Crystal	Symmetry	System	Method	Atomic volume [A^3/atom]
Ti4Rh3Au5	C2/m, monoclinic	-	DFT-LDA	15.1
AgNiP	I4/mmm, tetragonal	-	GGA-PBEsol	13.8
GaAuBi2	R3m, rhombohedral	at 3 GPa	GGA-PBEsol	29.5
NbRu3Si2	P4/mmm, tetragonal	-	MS0	13.4
Ti2ZnN	R-3m, rhombohedral	-	r2SCAN+D3(BJ)-ATM	12.8
Sr2Au	I4/mcm, tetragonal	-	GGA-PBEsol	34.2
Ba3SrAsBiO	Imm2, orthorhombic	-	r2SCAN+D3(BJ)-ATM	33.6
NbTiC2	P4/mmm	-	MACE-MPA-0 (machine-learned potential)	10.8